Crystal & Case & Theory & Remark & Angle between the chain axis and the surface normal [degrees] \\
\hline
Re(0001) (clean surface) & ordered monolayer of the thiol C4H10S (R-SH → RS* + ½ H2, R = butyl), Γ = 3.81 molecules nm⁻², 1/cell & rev-vdW-DF2 & this kind of calculation missed its lab check; such tilts were far too large & 55 \\
uncoated beta-Mo$_2$N(001) & ordered monolayer of the thiol C18H38S (R-SH → RS* + ½ H2, R = octadecyl), Γ = 5.54 molecules nm⁻², 1/cell & rev-vdW-DF2 & this kind of calculation missed its lab check; r2SCAN+rVV10's magnetism here may be an artefact; such tilts were far too large & 22 \\
bare ZrN(100) & ordered monolayer of the thiol C18H38S (R-SH → RS* + ½ H2, R = octadecyl), 3.18 molecules per nm², 1 per cell & rev-vdW-DF2 & this kind of calculation missed its lab check; such tilts were far too large & 57 \\
Pd(111) (clean surface) & ordered monolayer of the phosphonic acid C18H39O3P (R-PO(OH)2 → RPO3H* + ½ H2, R = octadecyl), Γ = 5.09 molecules nm⁻², 1/cell & rev-vdW-DF2 & this kind of calculation missed its lab check; r2SCAN+rVV10's magnetism here may be an artefact; such tilts were far too large & 32 \\
clean anatase TiO$_2$(101) surface & ordered monolayer of C6H6O (R-OH → RO* + H*, R = phenyl, H* on a surface anion), Γ = 2.58 molecules nm⁻², 1/cell & rev-vdW-DF2 & this kind of calculation missed its lab check; such tilts were far too large & 53 \\
bare TiN(100) & ordered monolayer of the thiol C11H22S (R-SH → RS* + ½ H2, R = undec-10-enyl), 3.74 molecules per nm², 1 per cell & rev-vdW-DF2 & this kind of calculation missed its lab check; such tilts were far too large & 53 \\
Ni(111) (clean surface) & ordered monolayer of the sulfonic acid C8H18O3S (R-SO3H → RSO3* + ½ H2, R = octyl), Γ = 3.21 molecules nm⁻², 1/cell & rev-vdW-DF2 & this kind of calculation missed its lab check; such tilts were far too large & 56 \\
bare (110) surface of RuO$_2$ & ordered monolayer of the phosphonic acid C4H11O3P (R-PO(OH)2 → RPO3H* + H*, R = butyl, H* on a surface anion), Γ = 2.55 molecules nm⁻², 1/cell & rev-vdW-DF2 & this kind of calculation missed its lab check; r2SCAN+rVV10's magnetism here may be an artefact; such tilts were far too large; without spin, though the layer may be magnetic & 89 \\
Ti(0001) (clean surface) & ordered monolayer of the thiol C12H26S (R-SH → RS* + ½ H2, R = dodecyl), Γ = 4.49 molecules nm⁻², 1/cell & rev-vdW-DF2 & this kind of calculation missed its lab check; r2SCAN+rVV10's magnetism here may be an artefact; such tilts were far too large; without spin, though the layer may be magnetic & 40 \\
Cu(100) (clean surface) & ordered monolayer of the alcohol C18H38O (R-OH → RO* + ½ H2, R = octadecyl), Γ = 3.94 molecules nm⁻², 1/cell & rev-vdW-DF2 & this kind of calculation missed its lab check; such tilts were far too large & 47 \\